First-principles data

According to GGA-PBE, Cd2BiTaO6 (cadmium bismuth tantalum oxide) (space group R-3) ((0001) in-plane biaxial strain of -3%) has an a-axis length of 5.646 Å, a unit-cell edge length c of 15.02 Å, a density of 8.541 g/cm3, a mean nearest-neighbour (NN) spacing of 2.070 Å, a shortest center-to-vertex distance in the Bi coordination polyhedron of 2.344 Å and a longest Bi bond length in the first coordination shell of 2.344 Å.